r²SCAN+U, with Eu²⁺ and U = 5 eV gives europium(II) tetraborate (space group No. 5) an E$_g$ (r2SCAN+U, 4f electrons included) of 4.75 eV.

r²SCAN+U, with Eu²⁺ and U = 5 eV gives Eu$_3$PI$_3$ (space group No. 167) an E$_g$ (r2SCAN+U, 4f electrons included) of 1.33 eV.

r²SCAN+U, with Eu²⁺ and U = 5 eV gives EuYBrF$_4$ (space group No. 139) an E$_g$ (r2SCAN+U, 4f electrons included) of 3.86 eV.

r²SCAN+U, with Yb²⁺ and U = 7 eV predicts that YbCd$_2$P$_2$ (space group No. 164) (U: 7, valence: 2) has an E$_g$ (r2SCAN+U, 4f electrons included) of 1.06 eV.

r²SCAN+U, with Sm³⁺ and U = 5 eV gives Sm$_3$CBi (space group No. 221) (U: 5, valence: 3) an E$_g$ (r2SCAN+U, 4f electrons included) of 0.00 eV.

r²SCAN+U, with Eu²⁺ and U = 5 eV gives RbLaEuF$_6$ (space group No. 174) an E$_g$ (r2SCAN+U, 4f electrons included) of 2.89 eV.

r²SCAN+U, with Eu²⁺ and U = 5 eV predicts that EuBe$_3$Al$_2$O$_7$ (space group No. 8) has an E$_g$ (r2SCAN+U, 4f electrons included) of 4.14 eV.

r²SCAN+U, with Eu²⁺ and U = 5 eV predicts that Eu$_2$BiAs (space group No. 166) has an E$_g$ (r2SCAN+U, 4f electrons included) of 0.00 eV.

r²SCAN+U, with Eu²⁺ and U = 5 eV predicts that EuH2B2O5 (space group Cm) has an E$_g$ (r2SCAN+U, 4f electrons included) of 2.49 eV.

r²SCAN+U, with Eu²⁺ and U = 5 eV predicts that Eu$_3$Bi$_2$S$_6$ (space group No. 12) has an E$_g$ (r2SCAN+U, 4f electrons included) of 1.41 eV.

r²SCAN+U, with Eu²⁺ and U = 5 eV gives Eu$_2$BrClF$_2$ (space group No. 11) an E$_g$ (r2SCAN+U, 4f electrons included) of 3.58 eV.

r²SCAN+U, with Sm³⁺ and U = 5 eV predicts that SmBiO (space group No. 129) (U: 5, valence: 3) has an E$_g$ (r2SCAN+U, 4f electrons included) of 0.00 eV.

r²SCAN+U, with Eu²⁺ and U = 5 eV gives Eu2(CN2)F2 (space group P-3m1) an E$_g$ (r2SCAN+U, 4f electrons included) of 2.13 eV.

r²SCAN+U, with Eu²⁺ and U = 5 eV gives europium telluride (space group No. 216) an E$_g$ (r2SCAN+U, 4f electrons included) of 2.75 eV.

r²SCAN+U, with Eu²⁺ and U = 5 eV gives Eu$_2$Pd$_4$CuAu (space group No. 123) an E$_g$ (r2SCAN+U, 4f electrons included) of 0.00 eV.

r²SCAN+U, with Eu²⁺ and U = 5 eV gives europium carbodiimide (space group No. 166) an E$_g$ (r2SCAN+U, 4f electrons included) of 1.75 eV.

r²SCAN+U, with Eu²⁺ and U = 5 eV predicts that europium hydride bromide (space group No. 129) has an E$_g$ (r2SCAN+U, 4f electrons included) of 2.60 eV.

r²SCAN+U, with Eu²⁺ and U = 5 eV gives Eu$_2$BN$_2$Cl (space group No. 166) an E$_g$ (r2SCAN+U, 4f electrons included) of 1.78 eV.

r²SCAN+U, with Eu²⁺ and U = 5 eV predicts that LiEuAlF$_6$ (space group No. 216) has an E$_g$ (r2SCAN+U, 4f electrons included) of 4.62 eV.